crystal & symmetry & case & method & remark & highest phonon wavenumber at q = 0 (without LO–TO splitting) [cm-1] \\
\hline
MgCd3Se2Te2 & Amm2 & - & PET-MAD-S 1.6 (machine-learned potential) & without LO-TO splitting & 264 \\
tetragonal SnHgK2Te4 & I-42m & - & GGA-PBEsol & without LO-TO splitting & 182 \\
cubic MgPdPtZr & F-43m & - & HSE03 & without LO-TO splitting & 266 \\
Cs3RbPd2Te4 & C2 & at 4 GPa & r²SCAN & without LO-TO splitting & 213 \\